First-principles data

crystal, space group, case, functional, mean outward relaxation of the nearest neighbours around the defect [Å], largest host-atom relaxation distance [Å]
trigonal PtSeTe, P3m1, "neutral Te antisite on the Se site, supercell of 27 atoms", PBE+D3(BJ), 0.026, 0.027
spinel MnRh₂O₄, -, "neutral Rh antisite on the Mn site, supercell of 28 atoms", r²SCAN, 0.058, 0.059
In3Al5N8, P3m1, "neutral N vacancy (site 1 of 8), 48-atom cell", PBEsol, 0.044, 0.323
15R-SiC, -, "neutral C monovacancy (site 1 of 5), supercell of 40 atoms", PBEsol, 0.002, 0.106
hexagonal AuCu intermetallic, P-6m2, "neutral Au antisite on the Cu site, supercell of 36 atoms", PBE, 0.052, 0.115
monoclinic Ge₂Si₇C₃, Cm, "neutral C monovacancy (site 2 of 3), supercell of 36 atoms", r²SCAN, -0.081, 0.454
trigonal tantalum niobium vanadium nitride (TaNbVN₃), P3, "neutral Nb monovacancy, supercell of 36 atoms", PBEsol, 0.009, 0.046
Si, I-43m, "neutral Si vacancy (site 3 of 4), 46-atom cell", PBE, -0.071, 0.198
K2NiO2, I4/mmm, "neutral K vacancy, under -1% of biaxial strain in the (001) plane, 25-atom cell", PBEsol, 0.224, 0.241
orthorhombic magnesium tin arsenide (Mg₆SnAs), Amm2, "neutral Mg monovacancy (next to 2 As and 10 Mg), supercell of 32 atoms", PBEsol, -0.193, 1.286
monoclinic Ga₇PAs₅Sb, Cm, "neutral P antisite on the As site (site 3 of 5), supercell of 42 atoms", r²SCAN, -0.065, 0.074
Si6C5Ge, Cm, "neutral Si-on-C antisite (site 5 of 5), 24-atom cell", PBE, 0.232, 0.258
cubic Fe₇Ru intermetallic, Im-3m, "neutral Fe antisite on the Ru site, supercell of 32 atoms", PBEsol, -0.029, 0.029
tetragonal HfPdBi intermetallic, I4mm, "neutral Bi antisite on the Hf site, supercell of 27 atoms", PBE, 0.261, 0.261
orthorhombic tantalum tungsten rhenium sulfide (Ta₂WReS₈), Pmm2, "neutral Ta monovacancy (site 2 of 2), supercell of 24 atoms", PBE+D3(BJ), -0.053, 0.079
trigonal Sn₂SSe₃, P3m1, "neutral Sn antisite on the S site, supercell of 24 atoms", PBE+D3(BJ), -0.001, 0.237